| crystal | symmetry | system | method | remark | result |
|---|---|---|---|---|---|
| Ge1 Hf1 O8 Si2 | Cmm2, No. 35 | (100) surface, t<sub>film</sub> = 9.2 Å | HISS | - | theoretical min. direct gap 3.830 eV |
| wurtzite ZnSe | P63mc | Mo substituting for Zn, 1 in 18 | PBEsol | doubtful: a missing or small moment may come from starting with too little spin, or none | energy of substitution 3.92 eV |